First-principles data

[r2SCAN meta-GGA] amorphous InGaZnO4 of low density (4.75 g/cm³), O atom (neighbours Zn at 1.83 Å (which has 3 O), In at 2.16 Å (5 O), In at 2.21 Å (5 O); 3.89 Å from the defect) at an O vacancy (charge +1; the missing O was bonded to 3 In and 1 Ga; nearest metals In at 2.3 Å, Ga at 2.3 Å, In at 2.4 Å, In at 2.5 Å and In at 3.6 Å) (remark: a learned potential made the glass; this form is never the stable one in HSE06): net s spin on the atom (in its PAW sphere) = 0.004 electrons, net p spin on the atom (in its PAW sphere) = 0.071 electrons